| Compound | Space group | Method | Result | experiment |
|---|---|---|---|---|
| MnGa2Si3 | P2 | r²SCAN | ρ 4.96 g/cm^3; energy relative to competing phases 140 meV/atom; cohesive energy per atom 3.80 eV per atom; density of states at the Fermi level 0.21 per eV per atom | - |
| HgS | C2/c | r2SCAN+rVV10 | ρ 7.94 g/cm^3; cohesive energy per atom 2.12 eV per atom | HgS (phase not stated): cohesive energy = 391 kJ/mol (heats of formation); HgS (trigonal, red, P3121): density = 8.1 g/cm³ (293 K) |
| Cs5CI4 | P-1 | r²SCAN | ρ 4.08 g/cm^3; cohesive energy per atom 2.98 eV per atom | - |
| Ca2ZrO4 | Pbam | r²SCAN | ρ 4.22 g/cm^3; energy relative to competing phases -7 meV/atom; cohesive energy per atom 6.53 eV per atom | - |
| Cr2SnSe5 | C2 | r2SCAN+rVV10 | ρ 5.76 g/cm^3; energy relative to competing phases 10 meV/atom; cohesive energy per atom 3.74 eV per atom | - |
| TiFeZn2 | F-43m | r²SCAN | ρ 7.02 g/cm^3; energy relative to competing phases 134 meV/atom; cohesive energy per atom 3.16 eV per atom; density of states at the Fermi level 0.52 per eV per atom | - |
| BaAuGaSe3 | Pccn | r²SCAN | ρ 6.36 g/cm^3; energy relative to competing phases 34 meV/atom; cohesive energy per atom 3.79 eV per atom | - |
| NiNb2N4 | C2/c | r²SCAN | ρ 6.10 g/cm^3; energy relative to competing phases 148 meV/atom; cohesive energy per atom 5.91 eV per atom | - |